Calculated properties

Crystal	Symmetry	System	Functional	Remark	Result
4H-SiC	P6₃mc, No. 186	Cd_Si, 4H polytype, charge -1, spin 1/2, on the hexagonal site of Si, about C1 symmetry, nucleus: C with 4 Si at 1.87 to 1.89 Å, 6.41 Å from the atom with the most spin	HSE	-	A(¹³C) principal value (smallest in magnitude) 0.98 MHz; A(¹³C) principal value (second largest in magnitude) 1.04 MHz; largest-magnitude principal value of the ¹³C hyperfine tensor 17.9 MHz; core spin-polarisation contribution to the ¹³C Fermi contact term -6.38 MHz
oxidation by aqueous HO₂⁻ of the Si–H bond in silicon modeled as a Si(SiH₃)₃–H cluster	-	1 M etchant, +4 explicit H2O, multi-step oxidation	ωB97M-V/C-PCM//B3LYP-D4	this method missed its lab check; the change with temperature is unreliable; probably too high, as this functional overestimates saddles with a long O-O bond	log10 of the pseudo-first-order Eyring rate constant per bond in s⁻¹ at 80 °C and 1 mol/L etchant -2.1
antiparallel bilayer of Bi2Se3 sliding from AbCaB CbAcB to AbCaB AcBaC stacking	-	stacking listed bottom to top, anions in uppercase	rev-vdW-DF2	the same calculation in r2SCAN+rVV10 missed its lab check; sensitive to the choice of valence shells	shear domain wall thickness in the FK model 3.31 nm
amorphous SiO2 with 1.4 free OH per nm²	-	etch step (*O)3Si(OH) + HF(g) + NH3(g) → (*O)3SiF + H2O(g) + NH3(g) (HF replacing OH, with NH3 as the proton's relay), at the Si that starts bonded to O at 1.62, O at 1.63, O at 1.65 and O at 1.66 Å, whose 1.62 Å bond breaks, 1.45 nm² cell	transition-state theory on r2SCAN+rVV10	this method missed its lab check on barriers; a lower path may exist; one patch of a glass that a learned potential made; one site of one small amorphous model; the products lie above the transition state; the surface is metastable, as it has a lower form	log10 of the rate constant in s⁻¹ for reaction from the adsorbed state at 25 °C 1.8; log10 of the rate constant in s⁻¹ for reaction from the adsorbed state at 250 °C 6.8; log10 of the rate constant in s⁻¹ for reaction from the adsorbed state at 600 °C 9.6
wurtzite-phase Al₀.₆₇Sc₀.₃₃N (0001) layer between two grounded Ti-terminated TiN (111) contacts	-	8 cation planes thick, ordered alloy with zigzag chains of the rarer cation, rock-salt TiN strained to fit the film, abrupt single-domain model, polarized from bottom to top, with one N moved from the film's outermost layer into the electrode at the top interface, one per 55 Å², neutral cell	PBEsol with a finer k-mesh on r2SCAN+rVV10 geometries	not checked against measurements; the electrode is strained by up to 5.6%	energy to transfer that N atom into the electrode 8.02 eV
reaction Co(acac)3* → Co(acac)2* + acac* on Si-terminated CoSi2(111) precovered with 4.0 Si per nm²	-	1.49 nm² cell, acac: acetylacetonate	harmonic transition-state theory on optB88-vdW//rev-vdW-DF2	the same calculation in rev-vdW-DF2 missed its lab check on clean surfaces' barriers; DFT didn't follow the whole path	log10(kf/s⁻¹) at 200 °C 10.1; log10(kf/s⁻¹) at 300 °C 10.5; log10(kf/s⁻¹) at 400 °C 10.7; log10 of the reaction probability per gas-surface collision at 300 °C 0.0
bare Ru(0001) surface	-	band of the rock of CH2 bonded to C and three Ru (one mode per cell) at the reacting site before the step Et* + H* → C2H6 (earlier: C2H6 dissociates at a bond to H), A_cell = 1.0 nm²	rev-vdW-DF2	not checked against measurements	IR intensity per cell with the field normal to the surface 0.0 km/mol
wurtzite GaN with Be on 8.33% of the cation sites and Hf on 8.33% of the cation sites	-	stress-free, one quasi-random Ga40Be4Hf4N48 cell	r2SCAN+rVV10	this method missed its lab check	ion-clamped dielectric constant perpendicular to c 5.55; electronic contribution-only relative permittivity ε∞,33, 3 ∥ c 5.75
surface reaction MoOCl₄_ads → MoCl₄_ads + O_ads on Mo(321) with 10.8 × 10¹⁴ cm⁻² of preadsorbed NH	-	lateral cell area: 1.11 nm²	harmonic transition-state theory on r2SCAN+rVV10//rev-vdW-DF2	the same calculation in rev-vdW-DF2 missed its lab check on clean surfaces' barriers; the layer rearranges into a higher form than its reference, and a lower one may exist; a pose with a barely broken bond is lower; an adsorbed state may be short-lived; only an estimate, as no saddle converged; may be too fast, as any rise to the separated fragments isn't counted	log10(kf/s⁻¹) at 200 °C 5.5; log10(kf/s⁻¹) at 300 °C 6.8; log10(kf/s⁻¹) at 400 °C 7.6
ClF₃ adsorbed on chlorinated m-HfO₂(1̄11) (2.3 nm⁻² terminal Cl, 6.9 nm⁻² bridging Cl)	-	molecular adsorbate, areal density 0.76 nm⁻²	r2SCAN+rVV10	partly dissociated, with a bond stretched by over 18%; at best metastable, as a reacted form is lower in r2SCAN+rVV10	surface preparation energy (distortion to the adsorption geometry) 1.07 eV; deformation energy of the adsorbate 0.88 eV; adsorbate-surface interaction energy E_int at the adsorbed geometry -2.66 eV; nonlocal dispersion contribution to the adsorption energy -0.27 eV; ΔZPE_ads 0.03 eV; harmonic wavenumber of the highest-frequency adsorbate mode 686 cm^-1
reaction of H₃O⁺(aq) with the SiO₂ model cluster SiF₃-OSiH₃ that hydrolyzes the Si–O bond	-	4 extra explicit H2O, [etchant] = 1 M, associative pathway	ωB97M-V/SMD//B3LYP-D4	this method missed its lab check; probably too high, as the hydronium must stay beside the bond	electronic energy of the post-reaction complex with respect to the separated reactants -18.4 kJ mol⁻¹
adsorbate-free wurtzite-type ZnO(101̄0)	-	C atom (in C4H12HfN2; bonded to 3 H and N; C-N 1.47 Å; one of 3 alike) of the adsorbed product of the step Hf(NMe2)3* → Hf(NMe2)2* + NMe2* (earlier: Hf(NMe2)4 dissociates at its bond to NMe2), surface coverage 0.75 nm⁻²	PBEsol ΔSCF on r2SCAN+rVV10 geometries	not checked against measurements; bonds had lengthened beforehand, which the equation doesn't show; the product may have lower forms	core-level C 1s binding-energy shift relative to C bonded to 3 H and N in gaseous Hf(NMe2)4, a mean over 8 such atoms -0.28 eV
individual Au adatom at the Rh(111) B-step with triangular microfacets	-	-	r2SCAN+rVV10	the slab's magnetism may be an artefact	total-energy difference, adatom at the base of the step minus adatom on the terrace -0.688 eV
anatase TiO₂	-	Bi_Ti, spin magnetic moments of 0 and 1 μB in charge states +1 and 0, respectively	r2SCAN + one-dimensional multiphonon theory with HSE06 coupling	one charge is never the lowest (negative U); the carrier changes its orbital on the way; other routes probably dominate; such values missed their lab check badly, and real capture can be far faster	electron trapping cross-section at 300 K, direct multiphonon mechanism, trap charge +1 before capture 2.3e-20 cm²
the gas-phase oxidative addition Rh(CH2CHCH2)(CO)2 + CH3OH → RhH(CH2CHCH2)(CH3O)(CO)2	-	-	transition-state theory with Eckart tunneling on r2SCAN-D4//ωB97X-D3(BJ)	the same calculation in ωB97M-V missed its lab check on rates; may be far slower at low pressure	log10 k at 100 °C (high-pressure limit, k in cm³ molecule⁻¹ s⁻¹) -33.6; log10 k at 200 °C (high-pressure limit, k in cm³ molecule⁻¹ s⁻¹) -29.7; log10 k at 300 °C (high-pressure limit, k in cm³ molecule⁻¹ s⁻¹) -27.0; log10 k at 400 °C (high-pressure limit, k in cm³ molecule⁻¹ s⁻¹) -25.1
Co2Si	Pnma	antisite disorder, long-range order parameter 0.51, where 1 is ordered and 0 random, begun with parallel moments, atoms at rest, averaged over directions, two spin channels in parallel	r2SCAN + Kubo-Greenwood on PBEsol geometries	not checked against measurements; may be somewhat high, as the method gives the perfect crystal a resistivity too; spin mixing could raise it; unreliable and perhaps mostly an artifact, as the method gives even the perfect crystal a sizable resistivity; the host has few or slow carriers, so it may be off severalfold; any ferromagnetism of this host is weak, and may not be real; a cell changed shape, which a film might not allow; this functional tends to overestimate metals' moments	residual resistivity ρ0 123 uOhm cm
beta-Ga2O3	C2/m	S on O's site, threefold (two octahedral Ga neighbors) O site, charge +2, S relaxed off the site, no free-carrier scattering, 1e20 defects/cm³, averaged over directions	PBEsol (partly with r2SCAN force constants) + T-matrix and Boltzmann transport	the same calculation in r2SCAN missed its lab check on dopants that give free carriers; the defect's scattering is probably a little low	κL (300 K, boundary MFP 20 nm) 4.80 W/mK; κL (300 K, boundary MFP 100 nm) 7.37 W/mK; κL (300 K, boundary MFP 1000 nm) 11.0 W/mK
amorphous GaZnO_x (Ga/Zn = 1/2)	-	Zn atom (bonded to 4 O at 1.94 to 2.05 Å), defect-free quenched configuration #5	r²SCAN	such values missed their lab check; a learned potential made the glass	C_Q(⁶⁷Zn) 28.8 MHz; electric field gradient asymmetry parameter 0.37
clean NiAl(110) surface	-	ordered monolayer of the thiol C2H6S (R-SH → RS* + ½ H2, R = ethyl), molecules packed at 3.46 per nm², 2 to a cell	r2SCAN+rVV10 on rev-vdW-DF2 geometries	this kind of calculation missed its lab check; such changes were mostly too negative	ΔΦ -1.70 eV
amorphous InZnO_x (In/Zn = 5/1)	-	O atom (bonded to 4 In; 3.58 Å from the defect) at interstitial H (charge +1; as a hydroxyl; nearest metals In at 2.6 Å, In at 2.7 Å, In at 2.8 Å, In at 2.9 Å and In at 3.0 Å)	r²SCAN	such values missed their lab check; a learned potential made the glass	¹⁷O quadrupole coupling C_Q (eQV_zz/h) 1.75 MHz; electric field gradient asymmetry parameter 0.79
a-Na₂Si₂O₅	-	reaction Si-O + HF → Si-F + H-O of one molecule with one Si-O bond, mean of representative bonds, n = 3	PBE0-D3(BJ) on r2SCAN+rVV10 geometries	the same calculation in r2SCAN+rVV10 missed its lab check on reaction energies; a learned potential made the glass; the search is unsure in glasses with a metal	ΔEr with respect to the isolated gas molecule and the empty glass host (exothermic if < 0) 0.02 eV
clean AlN(101̄0) surface	-	ordered monolayer of the carboxylic acid C9H18O2 (R-COOH → RCOO* + H*, R = octyl, H* on a surface anion)	BEEF-vdW on rev-vdW-DF2 geometries	not checked against measurements; a small difference, which magnifies errors	energy change per molecule added on taking the packing density from 2.59 to 3.24 per nm² (negative if energy is released) -5.0 eV; energy change per molecule added on taking the packing density from 3.24 to 4.32 per nm² (negative if energy is released) -2.8 eV
HfZrO4	Pc	Ga on Hf's site next to Ti on Hf's site, polar orthorhombic phase, Hf and Zr in alternate (001) planes, charge 0, spin 1/2, about C1 symmetry, nucleus: O with 1 Hf at 2.10 Å, 1 O at 2.17 Å, 1 Ti at 2.17 Å and 1 Zr at 2.22 Å, 2.17 Å from the atom with the most spin	HSE	a lower, rearranged state exists	net p-electron spin within the atom's projector augmented-wave sphere 0.401 electrons
the reaction AlH(CH3)2I* → AlH(CH3)I* + CH3* on Al/Cu-terminated η2-CuAl(001) (axes b < c < a)	-	-	r2SCAN+rVV10//rev-vdW-DF2	the same calculation in rev-vdW-DF2 missed its lab check; the saddle is mainly another motion than the bond's breaking	activation energy from the adsorbed reactant 0.77 eV
mixed H/Br-terminated Ge(100)-(2×1), made from the one-H-per-dimer-atom surface by replacing 1.6 H per nm² with Br	-	removal of one surface atom as GeBr2(g), A = 1.28 nm² per surface cell	rev-vdW-DF2//r2SCAN+rVV10	not checked against measurements; an upper bound	energy of removal at the most favourable site found, using surface ligands where any are needed 4.02 eV
wurtzite GaN	P6₃mc, No. 186	Sc_Ga–V_Ga pair, charge 0, spin 3/2, about Cs symmetry, nucleus: N with 3 Ga at 1.92 to 1.94 Å, with the most spin, mean of 2 alike	DD-PBE0 on HSE06 geometries	-	¹⁴N isotropic hyperfine coupling constant 11.2 MHz; axial part b of the ¹⁴N hyperfine interaction (A∥ = a_iso + 2b) 12.1 MHz; CQ(¹⁴N) 3.78 MHz; Voronoi spin population of the atom 0.789 electrons
a-HfO₂/a-InGaZnO₄ stack	-	O atom (bonded to 1 H at 0.98 Å, 1 Ga at 1.96 Å, 1 Zn at 1.97 Å and 1 In at 2.26 Å; bonded to the added H; 4.9 Å into the amorphous InGaZnO4 from the interface) at an O vacancy with added 2 H (charge +4; 5.5 Å into the amorphous InGaZnO4 from the interface) in a stack	PBEsol ΔSCF on HSE06 geometries	atoms' shifts narrowly missed their lab check; one small model of the interface; includes a wider rearrangement of the stack; atoms move off their sites; the passivant doesn't stay bonded at the defect	ΔEB(O 1s) referenced to the average line position inside the a-InGaZnO₄ layer without the defect 1.73 eV; initial-state term of the O 1s XPS chemical shift, measured from the mean peak position within the amorphous InGaZnO₄ layer of the model without the defect 1.05 eV; screening contribution to the O 1s binding-energy shift with respect to the average inside the a-InGaZnO₄ without the defect 0.68 eV
ZnS	P6₃mc, No. 186	wurtzite, uniaxial tension along [0001], all other stress components relaxed	r²SCAN	not checked against measurements	critical engineering strain εc at peak tensile stress 13.3 %
amorphous Ga-Zn oxide (Ga:Zn = 2:1)	-	O atom (neighbours Ga at 1.86 Å (which has 4 O), Ga at 1.89 Å (4 O), Ga at 1.95 Å (3 O); 3.18 Å from the defect) at an O vacancy (charge 0; the missing O was bonded to 2 Ga and 1 Zn; nearest metals Zn at 1.6 Å, Ga at 1.7 Å, Ga at 2.4 Å, Ga at 3.1 Å and Ga at 3.2 Å), 1 eV broadening, energy scale calibrated to ZnO's measured peak	r2SCAN with half a core hole	not checked against measurements; a learned potential made the glass	O K-edge XANES peak height (absolute cross section, peak 1 of 2) 1.47 Mb; X-ray absorption cross-section σ at the 2nd of 2 O K-edge peaks 0.43 Mb
first transition state in the aqueous oxidation of the Si-C bond of Si(OSiH3)(OH)2-CH3 (a cluster model of a low-k organosilicate) by H2SO5	-	3 further explicit waters, etchant at 1 mol/L, its parts already together, multistep oxidation; at this point: Si-O forms and H transfer	B3LYP-D4/C-PCM	-	Si–C distance to the leaving group 1.857 Å; absolute value of the imaginary frequency 443 cm^-1; internuclear distance of the nascent Si–O bond 2.027 Å; entering group–reaction centre–leaving group angle 85 °
amorphous GaZnO_x (Ga/Zn = 1/1)	-	Ga atom (bonded to 5 O; to 4 O without the defect; 3.37 Å from the defect) at an O vacancy (charge +2; the missing O was bonded to 2 Ga and 1 Zn; nearest metals Zn at 1.5 Å, Ga at 2.1 Å, Ga at 2.9 Å, Zn at 3.1 Å and Ga at 3.3 Å)	r²SCAN	not checked against measurements; a learned potential made the glass; includes a lasting rearrangement of the glass; without the cell's charged background, about 0.2 eV higher per unit of positive charge; with the core hole its sign may differ	initial-state Ga 1s core-level binding energy shift relative to the Ga average in the defect-free film -0.15 eV; Ga 1s binding energy shift without final-state effects, relative to the same atom in the absence of the defect 0.26 eV
the gas-phase dissociative electron attachment e⁻ + WO2Et2 → W(O)Et2 + O⁻	-	-	CCSD(T)//ωB97X-D3(BJ)	not checked against measurements; a ground state's spin is unsure	0 K thermochemical threshold energy 6.26 eV